{"compound": "orthorhombic HNiTe2", "space_group": "Pmn21", "method": "vdW-DF-cx", "remark": "doubtful: it includes the strain energy of another functional's geometry", "energy of formation [eV/atom]": 0.07}